Computed values

clean 2×1-reconstructed Si(001) surface, band of the antisymmetric Si-H stretch of SiH2 bonded to C and Ge (one mode per cell) at the reacting site after the step SiH3CH3(g) → SiH2CH3* + H* (at neighbouring atoms of two dimers in one row (bare Ge and bare Ge)), 2.4 nm² cell; r2SCAN+rVV10 (remark: the product may have lower forms); average bond length for the stretching mode: 1.484 Å; Cartesian interatomic force constant along the bond: 16.7 eV/Å²
alpha-cristobalite SiO2 (101) surface carrying 4.9 × 10¹⁴ single silanols/cm², band of the O-H stretch of hydrogen-bonded OH bonded to Si (one mode per cell) at the reacting site after the step O-H* + RuCp2 → O-Ru(C5H5)* + CpH, 1.6 nm² cell; DFT (PBEsol) (remark: the product may have lower forms); average bond length for the stretching mode: 0.996 Å